Computed values

formula  case  functional  remark  result
TiN(001) on BaF2(111) (fluorite structure)  -  r2SCAN+rVV10 with HSE06 band edges  -  n-type barrier height 1.64 eV
PdIn/α-Ga2O3(0001) interface  -  r2SCAN with HSE06 band edges  this method failed its lab check  n-type barrier height 1.33 eV; p-type barrier height 3.29 eV
type-A CoSi2(111)/Si(111) interface with Sb substituted for Si  1.95×10¹⁴ per cm²  DFT-HSE06  an idealized interface; the same calculation in r2SCAN failed its lab check  electron barrier height 0.19 eV; Schottky barrier height to p-type material, φ_Bp 0.97 eV
ZnRh2O4(111) covered by Ti3Al(0001)  -  r2SCAN+rVV10 with HSE06 band edges  this method failed a lab check: a barrier's change between two metals on one substrate  n-type barrier height 0.56 eV; p-type barrier height 2.38 eV